ScZnAlO4 in #74, fixed ScZnGaO4 cell; PBEsol; computed minimum direct band gap: 3.212 eV
Ga2SSe2 in #44, ε_biax = +2% in the (001) plane, all other strains zero; r2SCAN; avg. NN distance rNN: 2.314 Å; smallest first-neighbour distance of sulfur: 2.221 Å; longest center-to-vertex distance in the S coordination polyhedron: 2.221 Å
La4CoIr3Ge4 in #121; PET-OMat-S (machine-learned potential); K0: 56 GPa
cooperite (PtS); r2SCAN; elastic stiffness constant C44: 29.12 GPa; polycrystalline Poisson's ratio ν (Hill average): 0.387; longitudinal wave speed cL in a polycrystal: 4.364 km/s; transverse sound velocity vt of the polycrystalline aggregate: 1.877 km/s; Debye temperature derived from elastic moduli: 238.0 K